[DFT-r2SCAN] amorphous InGaZnO4 with a low mass density of 5.53 g cm⁻³, O atom (bonded to 3 In; 3.48 Å from the defect) at interstitial H (charge -1; as a hydroxyl; nearest metals In at 2.6 Å, Ga at 2.6 Å, Ga at 3.1 Å, In at 3.3 Å and Ga at 3.4 Å) (remark: such values missed their lab check; a learned potential made the glass; metals trap two of the electrons, and in HSE06 such forms are almost never as stable as charge +1): nuclear quadrupole coupling constant C_Q of ¹⁷O = 3.10 MHz, electric field gradient asymmetry parameter = 0.36